Formula & Space group & Method & Result \\
\hline
Co1 Ir1 Mn1 V1 & Pmmm & r2SCAN & elastic tensor component C44 66.3 GPa; elastic tensor component C55 154 GPa; elastic tensor component C66 145 GPa \\
Mo2 Ta3 Ti1 & P4/mmm & r2SCAN & elastic tensor component C11 342 GPa; elastic tensor component C12 123 GPa; elastic tensor component C13 145 GPa; elastic tensor component C33 284 GPa; elastic tensor component C44 49.9 GPa; elastic tensor component C66 46.1 GPa \\
ZrMo5 & C2/m & r2SCAN & elastic tensor component C44 85.0 GPa; elastic tensor component C55 97.8 GPa; elastic tensor component C66 77.8 GPa; elastic tensor component C15 19.9 GPa; elastic tensor component C25 0.3 GPa; elastic tensor component C35 -18.7 GPa \\
CaH4P2O8 (monocalcium phosphate) & P-1 & r2SCAN & elastic tensor component C44 22.5 GPa; elastic tensor component C55 25.3 GPa; elastic tensor component C66 11.8 GPa; elastic tensor component C14 -2.4 GPa; elastic tensor component C15 -16.2 GPa; elastic tensor component C16 1.3 GPa \\